Calculations on Au_6 adsorbed on pristine CoSi2(111) with an outermost Si-Co-Si trilayer (putative global minimum, unreacted with the surface) with r2SCAN+rVV10 (remark: this method missed its lab check; a larger cell may hold a lower, longer shape) yield an adatom detachment energy (one atom, final state an isolated adatom) of -0.35 eV.

With DFT (PBEsol), we obtain for a 4-atom Mg cluster on α-cristobalite SiO2(101) with 4.9 single silanols per nm² (lowest form found, unreacted with the surface) (remark: the same calculation in r2SCAN+rVV10 missed its lab check; may include a change of the surface itself) an adatom detachment energy (one atom, final state an isolated adatom) of 1.22 eV.

Calculations on Ni 3-mer on Si(111) with a complete CH3 termination of one CH3 on every top Si atom (putative global minimum, unreacted with the surface) with r2SCAN+rVV10 (remark: this method missed its lab check; an atom lies within the surface; may include a change of the surface itself; the lowest form lies wholly beneath the top layer; a much lower form may have been missed; the flat form isn't level) yield an adatom detachment energy (one atom, final state an isolated adatom) of 0.41 eV.

With r2SCAN+rVV10, we obtain for a 6-atom Sn cluster on the clean TiSi2 (C54) (001) surface (putative global minimum, unreacted with the surface) (remark: this method missed its lab check; rests on an intact structure that is metastable against reacting with the surface; the thin slab distorts; the surface is metastable, as it has a lower form) an adatom detachment energy (one atom, final state an isolated adatom) of -0.01 eV and a fragmentation energy into adsorbed clusters of 3 and 3 atoms of 0.22 eV.

Calculations on a supported Ti_4 cluster on a single layer of WS2 (putative global minimum, unreacted with the surface) with DFT (PBEsol) (remark: the same calculation in r2SCAN+rVV10 missed its lab check; the intact adatom is only metastable; rests on an intact structure that is metastable against reacting with the surface) yield an adatom detachment energy (one atom, final state an isolated adatom) of 1.15 eV.

With DFT (PBEsol), we obtain for Mg_3 on hydroxylated monoclinic HfO2(-111) (2.3 terminal, 2.3 bridging OH per nm²) (putative global minimum, unreacted with the surface) (remark: the same calculation in r2SCAN+rVV10 missed its lab check; may include a change of the surface itself) an adatom detachment energy (one atom, final state an isolated adatom) of 0.47 eV.

With rev-vdW-DF2, we obtain for a supported Cu_3 cluster on bare InP(110) (putative global minimum, unreacted with the surface) (remark: the same calculation in r2SCAN+rVV10 missed its lab check; an atom lies within the surface; may include a change of the surface itself; includes the cost of raising sunken adatoms to the surface; includes a change of depth between the clusters; the intact adatom is only metastable; rests on an intact structure that is metastable against reacting with the surface; a cluster reacted with the surface in this method; the flat form isn't level) an adatom detachment energy (one atom, final state an isolated adatom) of 0.36 eV.

Calculations on a supported Nb_3 cluster on bare GaAs(110) (putative global minimum, unreacted with the surface) with r2SCAN+rVV10 (remark: this method missed its lab check; an atom lies within the surface; rests on an intact structure that is metastable against reacting with the surface; the flat form isn't level) yield an adatom detachment energy (one atom, final state an isolated adatom) of 2.58 eV.